DFT results

At the mBJ level, Ac2OH4 (space group R-3m) shows a directionally averaged hole effective mass (harmonic mean) of 0.946 m₀.
At the r2SCAN level, Ca3SnF2 (space group Cmcm) (remark: doubtful) shows a directionally averaged hole effective mass (harmonic mean) of 0.556 m₀.
According to r2SCAN+D3(BJ), C7H4Br2O (space group P21/m) (+1.5% biaxial strain in the (010) plane) has a directionally averaged hole effective mass (harmonic mean) of 1.336 m₀, an energy relative to the unstrained structure of 0.482 meV atom⁻¹ and an average in-plane normal stress (+ tensile, − compressive) of 0.415 GPa.
At the PBEsol level, ordered Sc0.2Al0.8N (space group Immm) (-1.2% biaxial strain in the (001) plane) shows a directionally averaged hole effective mass (harmonic mean) of 0.506 m₀, a median optical transition energy E_med of 8.183 eV, an energy relative to the unstrained structure of 5.038 meV atom⁻¹ and an average in-plane normal stress (+ tensile, − compressive) of -7.495 GPa.